We ran PBEsol on PtCo2Si6 (Immm) and found that its electronic density of states near the Fermi level (within about 0.2 eV) is 0.300 states/eV per atom.